Calculated properties

compound  system  theory  harmonic wavenumber of the guest with the sheet held still (highest mode) [cm-1]  harmonic wavenumber of the guest with the sheet held still (2nd highest mode) [cm-1]  harmonic wavenumber of the guest with the sheet held still (3rd highest mode) [cm-1]
one O atom on free-standing graphene with a divacancy whose 4 rim atoms each carry one H  translocation transition state  r2SCAN+rVV10  789  349  204